First-principles data

Sn6Ge5Si in P3m1 by rSCAN => density of states within about 0.4 eV of the Fermi level 0.154 states/eV per atom